formula; space group; functional; remark; mixing energy relative to LaNbO4 and LuNbO4 in the I41/a structure [meV/atom]
La1 Lu1 Nb2 O8; I-4; LDA; doubtful: it includes the strain energy of another functional's geometry; 21.32